{"formula": "N vacancy with added O near the interface of Si3N4 on the polar faces of GaN", "case": "Si3N4/GaN interface #2 (N-polar, (000-1)), 1.4 Å on the amorphous Si3N4 side", "xc": "r2SCAN", "remark": "one site in one model; shallow levels aren't counted", "most stable defect charge state with the Fermi energy at the valence-band maximum of GaN [e]": 1, "stable charge state for the Fermi level at the GaN conduction band minimum [e]": -1}